Calculated properties

[PBEsol on HSE06 bands with spin–orbit coupling] monoclinic InGaAl2N4 [C2/m, #12], at p = 5 GPa: directionally averaged electron mobility at 300 K = 330.2 cm²/(V s)
[DFT-PBEsol] trigonal ZrNbAlC [P-3m1, #164]: volume per atom = 15.6 Å³ per atom
[BEEF-vdW] monoclinic BaCd2C3N6 [C2/m, #12]: volume per atom = 15.8 Å³ per atom
[PBEsol+DMFT] trigonal Ti4V2CN5 [P3m1, #156]: maximum PM-phase persistent d-shell moment = 0.195 μ_B, maximum instantaneous local moment of a d shell = 1.706 μ_B, m*/m_band = 1.231
[optB88-vdW] LuTaS4 [C2/c], +0.5% uniaxial strain along [001]: energy relative to the unstrained structure = 0.161 meV/atom, applied uniaxial stress (σ > 0 for tension) = 0.640 GPa
[DFT-r2SCAN] hexagonal LaPd2Al3 [P6/mmm, #191]: DOS within ~0.2 eV of EF = 0.442 states/eV per atom, Hill-averaged shear modulus GH = 58.17 GPa, E_Hill = 149.0 GPa, second-order elastic constant C11 = 180.8 GPa, second-order elastic constant C12 = 66.57 GPa, second-order elastic constant C13 = 80.19 GPa
[DFT-PBEsol] orthorhombic TiNb2TaC4 [Pmm2, #25]: Debye temperature from elastic constants = 750.2 K
[DFT-PBEsol] InAl3AsSb3 [R3m], on the lattice of InAl3PSb3 (remark: without LO-TO splitting): top zone-centre optical mode = 362 1/cm
[DFT-PBEsol] orthorhombic NiGe [Pnma, #62], +3% uniaxial strain parallel to [010]: λe-ph = 0.194, mean free path le of conduction electrons at 300 K = 14.43 nm
[DFT (LDA)] hexagonal Mg3RuGa3Ge2 [P-62m, #189]: DOS within ~0.2 eV of EF = 0.266 states/eV per atom
[DFT-HSE06] 4H-ZnS [P63mc, #186], under uniaxial strain of +1% in the [0001] direction, other dimensions fixed: theoretical minimum direct band gap = 3.224 eV, energy relative to the unstrained structure = 1.451 meV/atom, applied uniaxial stress (σ > 0 for tension) = 1.033 GPa; vs observed: unstrained ZnS (4H, P63mc): band gap 3.85 eV
[DFT-PBEsol] rhombohedral YScSe2 [R-3m, #166]: Debye temperature from elastic constants = 313.6 K
[DFT-PBEsol] orthorhombic Pd3Cu2Ge [Cmmm, #65], -1% uniaxial strain parallel to [010]: DOS within ~0.2 eV of EF = 0.262 states/eV per atom, energy relative to the unstrained structure = 0.472 meV/atom, applied uniaxial stress (σ > 0 for tension) = -1.196 GPa
[DFT-HSE06] monoclinic Pb3SSe2 [C2/m, #12]: volume per atom = 28.4 Å³ per atom
[r²SCAN+SOC] V6RhNi [Pm-3]: DOS within ~0.2 eV of EF = 1.000 states/eV per atom
[AFQMC] tetragonal SiCl4 [I-42m, #121]: atomisation energy per atom = 3.489 eV/atom
[SCAN] tetragonal YScSi [P4/nmm, #129]: E_f = -0.72 eV/atom
[r²SCAN-L] NbPd4 [I4/m]: DOS within ~0.2 eV of EF = 0.762 states/eV per atom
[r²SCAN+D3(BJ)-ATM] triclinic BaCl4 [P-1, #2]: theoretical bandgap = 2.91 eV
[vdW-DF-cx] rhombohedral GaSeF [R3m, #160], at p = 6 GPa: volume per atom = 18.6 Å³ per atom
[AM05] orthorhombic Sn2Ge4SiC [Fmm2, #42], under uniaxial strain of +2.4% in the [001] direction, other dimensions fixed: DOS within ~0.2 eV of EF = 0.061 states/eV per atom, energy relative to the unstrained structure = 4.589 meV/atom, applied uniaxial stress (σ > 0 for tension) = 2.755 GPa
[DFT (LDA)] Sn2TeS2 [C2/m]: DOS within ~0.4 eV of EF = 0.376 states/eV per atom, ω_max(Γ) of the simulation cell = 254.2 1/cm
[AM05] dhcp Au, P63/mmc symmetry prior to optimization: DOS within ~0.2 eV of EF = 0.289 states/eV per atom
[DFT-HSE06] orthorhombic BaCaSnBi [Pmmm, #47] (remark: doubtful: the cell and its end members may not have kept one structure): enthalpy of mixing ΔH_mix from the P4/mmm end members Ca2SnBi and Ba2SnBi = 51.98 meV/atom
[rVV10] NbMo3S2Se6 [P3m1]: E_f = -0.72 eV/atom
[OFR2] orthorhombic AcLuS3 [Cmcm, #63]: volume per atom = 24.0 Å³ per atom
[BLYP] rhombohedral HfGe4SiN8 [R3m, #160] (remark: doubtful: it includes the strain energy of another functional's geometry): E_f = -0.05 eV/atom
[MACE-MPA-0 (machine-learned potential)] monoclinic Cu2ZnSnSe3S [Cm, #8]: E_f = -0.42 eV/atom
[rVV10] monoclinic CdSn2I6 [C2/m, #12], -0.5% uniaxial strain parallel to [100]: energy relative to the unstrained structure = 0.061 meV/atom, applied uniaxial stress (σ > 0 for tension) = -0.084 GPa
[vdW-DF3-opt1] CrAl4 [Im-3m] (remark: doubtful: the gap is so narrow that the bands may be crossed or inverted): theoretical bandgap = 0.09 eV
[DFT-PBEsol] stannite Cu2CdSnS4 [I-42m]: volume per atom = 20.7 Å³ per atom
[PBEsol+D3(BJ)] tetragonal BaHgBiH [P4/nmm, #129]: DOS within ~0.2 eV of EF = 0.184 states/eV per atom